Simulation summary

amorphous InGaZnO4 (cooled at 3 K/ps), Ga atom (bonded to 4 O; 3.45 Å from the defect) at interstitial H (charge +1; as a hydroxyl; nearest metals Zn at 2.4 Å, Zn at 2.5 Å, In at 2.7 Å, Ga at 2.7 Å and Zn at 2.8 Å)
functional: LAK on r2SCAN geometries
remark: such values missed their lab check; a learned potential made the glass; includes a lasting rearrangement of the glass; the sign means little, as η is near 1
quadrupole coupling C_Q of ⁷¹Ga: 22.9 MHz